Computed values

At the DFT (r2SCAN) level, CrGaRu2 [Fm-3m, cubic] shows a lowest optical-branch frequency at the BZ center (negative for an imaginary mode) of 209.9 cm-1.

According to rMGGAC, Ca4AsP11 [P1] (+2% biaxial strain in the (100) plane) has a theoretical E_gap of 1.55 eV.

According to DFT (r2SCAN), potassium bifluoride [R-3m, rhombohedral] has a relative permittivity εr (electronic contribution, averaged over directions) of 1.669, a n∞ (orientational average) of 1.292 and an extraordinary minus ordinary refractive index of 0.044. Experimentally, KHF2 (I4/mcm) has a refractive index of 1.352 (at 589 nm, middle principal value).

According to DFT (r2SCAN), Cl4In2Se [I4/mmm, tetragonal] (remark: without LO-TO splitting) has a highest-frequency Γ mode without LO–TO splitting of 257 cm-1.

According to r²SCAN+rVV10, Sn4TeS5 [Cm] has a B0 of 35 GPa.

At the hybrid DFT (HSE06) level, AlCa2Ge4Sn3 [Cm, monoclinic] shows a theoretical E_gap of 0.00 eV.

According to DFT (LDA), HfZrTiN2 [R3m] has a density of states within about 0.2 eV of the Fermi energy of 0.494 states/eV per atom.

According to hybrid DFT (HSE06), MgGa2 [P6/mmm] (remark: without LO-TO splitting) has a highest-frequency Γ mode without LO–TO splitting of 195 cm-1.

According to EAM (force field), Pt3Al [Pm-3m] has a V/N of 15.0 Å^3/atom.

At the DFT (r2SCAN) level, AuBiCa [P6_3mc, hexagonal] (remark: without LO-TO splitting) shows a highest-frequency Γ mode without LO–TO splitting of 199 cm-1.

According to hybrid DFT (HSE06), IrLiSiZr [F-43m, cubic] has an E_form of -0.98 eV per atom.

At the HSE06+D3 level, silicon diselenide [Ibam, orthorhombic] shows a longest Se bond length in the first coordination shell of 2.275 angstrom.

At the CHGNet 0.3.0 (machine-learned potential) level, AgPd2Zn [Fm-3m, cubic] (P = 16 GPa) shows a V/N of 14.2 Å^3/atom.

At the HSEsol level, zirconium monosilicide [Fm-3m, cubic] (remark: doubtful: it includes the strain energy of another functional's geometry) shows a relative total energy (Cmcm phase taken as zero) of 281.5 meV/atom.

According to TASK, Se2TlY [P6_3/mmc, hexagonal] ((0001) biaxial strain, ε = -2%) has a theoretical direct gap Eg,dir of 3.412 eV.

At the DFT (PBEsol) level, AuHfPd4 [F-43m, cubic] shows a B0 of 195 GPa.